r²SCAN+U predicts that Cs2NaMnF6 (I4/mmm, tetragonal) (at 300 K) has a lattice thermal conductivity along the a axis of 1.4 W/(m·K), a phonon thermal conductivity along b of 1.4 W/(m·K) and a lattice thermal conductivity along the c axis of 1.7 W/(m·K). r2SCAN predicts that Sr2LuNbO6 (P21/c, monoclinic) (at 600 K) has a third- to second-order force ratio F_3/F_2 in percent at classical thermal displacements of 21, a four-phonon share of heat-carrying phonon scattering in per cent of 20 and a percentage contribution of tunneling to thermal conductivity of 36. r²SCAN+U gives InVF3 (Pm-3m, cubic) a vibrational free energy at 50 K of 35 meV/atom, a vibrational free energy at 100 K of 29 meV/atom, a vibrational free energy at 200 K of 7 meV/atom, a vibrational free energy at 298 K of -25 meV/atom, a vibrational free energy at 600 K of -164 meV/atom and a vibrational free energy at 1000 K of -408 meV/atom. HSE06 gives AlSiAsS (P3m1, trigonal) a high-frequency dielectric constant of 6.94, an index of refraction (n) of 2.63, a birefringence δ of 0.563, an optical reflectivity at photon energies below E_g of 0.202 and an α_e of 14.4 Å³ per formula unit.